{"compound": "Zr-substituted R3m InGaZnO4 (In-site fraction 4%, dopant density 4.9×10²⁰ cm⁻³)", "system": "crystal with separate Ga and Zn layers, neutral dopants in a periodic supercell, undoped r2SCAN lattice parameters, without SOC", "method": "TASK on r2SCAN geometries", "remark": "the same calculation in HSE06 missed its lab check", "height of the Fermi level above the valence band top [eV]": 3.388, "blue shift of the absorption edge [eV]": 0.726, "electron conductivity effective mass [m_0]": 0.371, "plasma energy Ep without background dielectric screening [eV]": 1.35}
{"compound": "zinc-blende aluminum arsenide", "space_group": "F-43m", "system": "O substituting for As complexed with an Al vacancy (O_As–V_Al), charge -2, C3v symmetry, local vibrational mode: the highest of 4, 2-fold degenerate", "method": "r2SCAN meta-GGA", "KE(defect O)/KE(mode)": 0.74, "highest single-atom kinetic energy fraction of the mode among 3 Al neighbors at 1.93 Å from the defect O atom": 0.07, "kinetic energy distribution (KED) fraction for the 2nd most contributing of 3 Al atoms located 1.93 Å from the defect O": 0.07, "mode kinetic energy fraction on Al at 1.93 Å from the defect O atom (3rd highest value among 3 such neighbors)": 0.07}
{"compound": "P overlayer of adatoms on Al-terminated NiAl(100)", "system": "lateral cell area: 1.0 nm²", "method": "r2SCAN+rVV10//rev-vdW-DF2", "remark": "not checked against measurements", "E_f per adsorbate at 14.1 nm⁻² (average, referenced to PH3(g) and H2(g)) [eV]": -0.60}
{"compound": "Ge vacancy near the HfO2/Ge(001) interface", "system": "7.5 Å into the germanium beneath its HfO2-covered top (001) surface (interface 1), position bonded to 4 Ge", "method": "HSE06 hybrid DFT", "remark": "one site in one model", "total spin moment in charge state -1 [μ_B]": 1, "closest Ge–Ge distance across the vacancy at charge -1 [Å]": 3.12, "largest Hirshfeld-projected spin on any one atom, an Ge atom, charge state -1 [μ_B]": 0.31}
{"compound": "non-crystalline In–Ga–Zn oxide with [In]:[Ga]:[Zn] = 1:1:4", "system": "11 O atoms (those within 4 Å of the defect) at an O vacancy (charge +2; the missing O was bonded to 1 In and 3 Zn; nearest metals Zn at 1.8 Å, Zn at 2.0 Å, Zn at 2.2 Å, In at 2.4 Å and Ga at 3.5 Å)", "method": "r2SCAN meta-GGA", "remark": "not checked against measurements; a learned potential made the glass; without the cell's charged background, about 0.2 eV higher per unit of positive charge", "average O 1s XPS binding-energy shift (initial-state approximation, referenced to the same atoms without the defect) [eV]": 0.11}
{"compound": "amorphous oxide of In and Ga in the atomic ratio 1:2", "system": "O atom (bonded to 1 In and 2 Ga; 2.76 Å from the defect) at interstitial H (charge -1; as H on metal; nearest metals Ga at 1.5 Å, In at 2.7 Å, Ga at 2.8 Å, Ga at 3.5 Å and Ga at 3.6 Å)", "method": "LAK on r2SCAN geometries", "remark": "such values missed their lab check; a learned potential made the glass; usually not the lowest form at this charge; includes a lasting rearrangement of the glass", "¹⁷O QCC (C_Q) [MHz]": 6.13}
{"compound": "otherwise adsorbate-free AlSb(110) surface", "system": "reaction CH3* + H* → CH4(g) (recombinative desorption) at two top atoms that face each other across a trough (Al-CH3 and Sb-H), lateral cell area of 1.61 nm²", "method": "RPBE//r2SCAN+rVV10", "remark": "r2SCAN+rVV10 missed its lab check on barriers", "activation energy [eV]": 1.09, "reverse activation barrier measured from the adsorbed final state [eV]": 1.90}
{"compound": "gas-phase reaction Hf(MeCp)2(CH3)2 + Si(OH)2(OSiH3)2 → Hf(OSi(OH)(OSiH3)2)(MeCp)2(CH3) + CH4", "system": "second reactant: a molecular model of a geminal silanol; surface modeled: silica", "method": "PBE0-D3(BJ)//ωB97X-D3(BJ)", "remark": "not checked against measurements", "ΔH‡ (298 K, singlet path, vs. separated reactants) [kJ mol⁻¹]": -4.7}
{"compound": "HfO2 on (110)-oriented GaAs", "system": "Ga atom (bonded to 1 O at 1.98 Å and 3 As at 2.46 to 2.48 Å; 2.5 Å from the defect's centre; 1.0 Å into the GaAs from the interface) at an As dangling bond (backed by three Ga) (charge 0; spin moment 1 μB; 1.1 Å into the GaAs from the interface) in a stack", "method": "HSE06 ΔSCF", "remark": "atoms' shifts narrowly missed their lab check; one small model of the interface; the mean of any spin-split line", "Ga 2p binding energy shift with respect to the same atom without the defect [eV]": -0.05}
{"compound": "h-BN-like ZnO with 2.08% Sn and 2.08% compensating vacancies on the cation sublattice, constrained to be planar", "system": "zero external stress, random alloy modelled by one Zn46SnO48 SQS", "method": "GGA-PBEsol", "remark": "not checked against measurements", "energy relative to the wurtzite-type (B4) structure [meV per formula unit]": 91.2}
{"compound": "(111) surface of germanium with every outermost atom terminated by a single hydrogen atom", "system": "etch step (*Ge)Ge(OH)3 + HF(g) → *GeH + GeF(OH)3(g) (HF breaking the last Ge-Ge back bond; once the site has reacted with 2 H2O), 1.25 nm² slab model", "method": "transition-state theory on HSE06-D3(BJ)//r2SCAN+rVV10 with a ωB97M-V cluster correction", "remark": "r2SCAN+rVV10 missed its lab check on barriers", "log base 10 of the number of barrier crossings per second per open site from the gas at 25 °C and 1 Torr": -24.8, "log base 10 of the number of barrier crossings per second per open site from the gas at 250 °C and 1 Torr": -13.1, "log base 10 of the number of barrier crossings per second per open site from the gas at 600 °C and 1 Torr": -6.8, "log10 of the rate constant in s⁻¹ for passage from the adsorbed state through the TS at 25 °C": -22.4, "log10 of the rate constant in s⁻¹ for passage from the adsorbed state through the TS at 250 °C": -7.5, "log10 of the rate constant in s⁻¹ for passage from the adsorbed state through the TS at 600 °C": 0.5}
{"compound": "aqueous conversion of [La(C2O4)2(H2O)4]⁻ (dodecahedral, singlet, ligand bound by 4 carboxyl O) to [La(C2O4)2(H2O)5]⁻ (square antiprismatic, singlet, ligand bound by 3 carboxyl O)", "system": "balanced by liquid water; ligand, in any protonation state: oxalate", "method": "ωB97M-V/SMD//B3LYP-D4 with 12 explicit outer waters and a learned potential's vibrations", "remark": "not checked against measurements; unsure by about 10 kJ/mol", "ΔG° at 25 °C [kJ mol⁻¹]": 18.0}
{"compound": "silicon carbodiimide nitride (Si2CN4)", "space_group": "Aea2", "system": "Cd substituting for C (Cd_C)", "method": "r2SCAN meta-GGA", "net atomic charge of Cd from Bader analysis, defect charge state +3 [e]": 1.23, "net atomic charge of Cd from Bader analysis, defect charge state +2 [e]": 0.63, "net atomic charge of Cd from Bader analysis, defect charge state 0 [e]": 0.41, "net atomic charge of Cd from Bader analysis, defect charge state -2 [e]": 0.98}
{"compound": "baddeleyite-type hafnium oxide", "system": "S substituting for O complexed with an O vacancy (S_O–V_O), charge +1, spin 1/2, on the O site with 3 Hf at a mean 2.08 Å and the O site with 3 Hf at a mean 2.08 Å, about C1 symmetry, nucleus: Hf with 5 O at 2.07 to 2.16 Å and 1 S at 2.37 Å, 3.56 Å from the atom with the most spin", "method": "PBEsol on HSE06 geometries", "spin density integrated over the atom's Voronoi cell [electrons]": 0.123}
{"compound": "amorphous oxide of In and Zn in the atomic ratio 1:3", "system": "O atom (bonded to 4 Zn; 3.96 Å from the defect) at an O vacancy (charge 0; the missing O was bonded to 4 Zn; nearest metals Zn at 1.2 Å, Zn at 1.5 Å, Zn at 2.6 Å, Zn at 3.0 Å and Zn at 3.0 Å)", "method": "LAK on r2SCAN geometries", "remark": "such values missed their lab check; a learned potential made the glass; it may ionize in a larger cell; includes a lasting rearrangement of the glass", "¹⁷O QCC (C_Q) [MHz]": -1.57}
{"compound": "Zn:Hf0.5Zr0.5O2 in the antipolar Pbca phase, 3.12 cation% Zn, with compensating V_O on 1.56% of O sites", "system": "in-plane cell vectors of the polar phase's (001) plane scaled by -2% biaxial strain, own orientation of lowest energy, one special quasi-random Zr16Hf15ZnO63 cell", "method": "r2SCAN+rVV10", "mean Bader charge on Zn atoms [e]": 1.37, "mean Bader charge on Hf atoms [e]": 2.73, "mean Bader charge on Zr atoms [e]": 2.69, "mean Bader charge on O atoms [e]": -1.35}